Simulation summary

Hf2ZrCN2 (space group P4/nmm) / r2SCAN / shear modulus μ: 188 GPa / E: 456 GPa
TiCu₄S₄ (space group P4̄3m) / r2SCAN+rVV10 / shear modulus μ: 41 GPa / E: 106 GPa
NdOsSi (space group P4/nmm) / r2SCAN+rVV10 / shear modulus μ: 54 GPa / E: 136 GPa
Ho₂BaTe₄ (space group Pnma) / r2SCAN+rVV10 / shear modulus μ: 24 GPa / E: 61 GPa